DFT results

At the DFT (r2SCAN) level, Cs2CoO3 (space group #64) shows a largest atomic moment of 2.75 μB, a magnetisation of 0.00 T and a lead of parallel spins over the best other order of -301 meV per magnetic atom. At the r2SCAN0 level, Sr7AgSn8F48 (space group I4/mmm) (remark: the magnetic order is undecided) shows a largest atomic moment of 0.72 μB and a magnetisation of 0.01 T. At the DFT (r2SCAN) level, Y4Al3Si (space group #44) (remark: the magnetic order is undecided) shows a largest atomic moment of 0.14 μB, a magnetisation of 0.00 T, a size of the spin polarisation at Fermi level of 0.00 % and a lead of parallel spins over the best other order of -2 meV per magnetic atom. According to hybrid DFT (HSE06), NdVO3 (space group #62) (remark: 4f moments left out) has a largest atomic moment of 1.50 μB, a magnetisation of 0.00 T and a lead of parallel spins over the best other order of -26 meV per magnetic atom.